Computed values

An ordered monolayer of the phosphonic acid C6H7O3P (R-PO(OH)2 → RPO3H* + ½ H2, R = phenyl) on clean Mo(110) (coverage 3.58 molecules nm⁻², 1 per surface cell) was studied in BEEF-vdW on rev-vdW-DF2 geometries (remark: not checked against measurements), where its reaction energy per molecule relative to the uncoated surface and gas-phase molecules (negative = favorable) equals -2.49 eV and its work function of the surface without the monolayer equals 4.79 eV.

a free pair of neutral hafnium atoms (lowest-energy electronic solution found, vs. two non-interacting atoms) was studied in scalar-relativistic ωB97M-V (remark: not checked against measurements; lacks spin-orbit coupling, which matters here), where its interaction energy at a separation of 1.8 Å equals 4.546 eV, its interaction energy at a separation of 2 Å equals 0.327 eV and its interaction energy at a separation of 2.2 Å equals -1.174 eV.

The reaction O-H* + Hf(MeCp)2Me(OMe) → O-Hf(MeCp)Me(OMe)* + MeCpH (first ligand exchange) on hydroxylated monoclinic HfO2(-111) surface with terminal and bridging OH densities of 2.3 and 2.3 nm⁻², respectively (1.31 nm² surface cell) was studied in transition-state theory on rev-vdW-DF2//r²SCAN+rVV10 (remark: r2SCAN+rVV10 missed its lab check on barriers; a higher saddle may lie on the way; crowded by its periodic images), where its log10 k (s⁻¹) for barrier crossing from the adsorbed state, 100 °C equals -1.4, its log10 k (s⁻¹) for barrier crossing from the adsorbed state, 200 °C equals 1.6, its log10 k (s⁻¹) for barrier crossing from the adsorbed state, 300 °C equals 3.5 and its log10 k (s⁻¹) for barrier crossing from the adsorbed state, 400 °C equals 4.9.

The I2 stacking fault on (0001) in BeO (P63mc) (under 2% tensile biaxial strain in the plane, repeated every 48 Å) was studied in TASK on r²SCAN geometries (remark: not checked against measurements), where its calculated BGN equals 0.112 eV, its valence-band offset relative to the perfect crystal (positive when the edge is higher) equals 0.038 eV and its conduction band offset relative to the perfect crystal (positive upward) equals -0.073 eV.